DFT results

r²SCAN+U gives triclinic copper manganese oxide Cu5MnO4 (#2) a magnetic moment per atom of 0.00 μB/atom.